First-principles data

compound & space group & method & remark & total magnetic moment per atom [Bohr magnetons per atom] \\
\hline
rhombohedral Ba$_{2}$SbBr & R$\bar{3}$m & r2SCAN+rVV10 & - & 0.0 \\
rhombohedral Ce$_{3}$VO$_{6}$ & R$\bar{3}$ & r2SCAN+U & - & 0.5 \\
hexagonal Cs$_{6}$PbSe$_{4}$ & P6$_{3}$mc & r2SCAN+rVV10 & - & 0.0 \\
BaV4O9 & P4/n & r2SCAN+U & - & 0.0 \\
orthorhombic HfFe$_{6}$Al$_{6}$ & Immm & r2SCAN meta-GGA & - & 0.9 \\
monoclinic Hf$_{2}$Ti$_{2}$N$_{3}$ & C2/m & r2SCAN meta-GGA & - & 0.0 \\
tetragonal Y$_{4}$HfN$_{5}$ & I4/m & r2SCAN meta-GGA & - & 0.0 \\
hexagonal V$_{2}$CuC & P6$_{3}$/mmc & r2SCAN meta-GGA & - & 0.0 \\
TmB2C2 & P4/mbm & r2SCAN meta-GGA & 4f moments left out & 0.0 \\
NaCl-type PaAs & - & r2SCAN meta-GGA & - & 0.0 \\
rhombohedral CaMg$_{3}$Bi$_{3}$ & R3c & r2SCAN meta-GGA & - & 0.0 \\
Ti2Ta3Mo4 & P-3m1 & r2SCAN meta-GGA & - & 0.0 \\
orthorhombic ZnGeAsP & I2$_{1}$2$_{1}$2$_{1}$ & r2SCANh & - & 0.0 \\
monoclinic Al$_{4}$TiO$_{8}$ & C2/m & r2SCAN+rVV10 & - & 0.0 \\
monoclinic La$_{2}$NiZrO$_{6}$ & P2$_{1}$/c & r2SCAN+U & - & 0.0 \\
monoclinic RbCr$_{3}$O$_{8}$ & C2/m & r2SCAN+U & - & 0.0 \\
tetragonal Nb$_{4}$W$_{5}$ & I4/mmm & r2SCAN meta-GGA & - & 0.0 \\
KTP-type CsTiO(AsO$_{4}$) & - & HSE06 hybrid DFT & - & 0.0 \\
Cs2ZnI4 & Pnma & r2SCAN meta-GGA & - & 0.0 \\
hexagonal ScS & P6$_{3}$/mmc & r2SCAN meta-GGA & - & 0.0 \\
Ag2CrO2 & P-3m1 & r2SCAN+U & - & 0.6 \\
tetragonal Ba$_{2}$Sr$_{2}$As$_{2}$O & I4/mmm & r2SCAN+rVV10 & - & 0.0 \\
MnP-type WP & Pnma & r2SCAN meta-GGA & - & 0.0 \\
BaLuAgSe3 & Cmcm & r2SCAN+rVV10 & - & 0.0 \\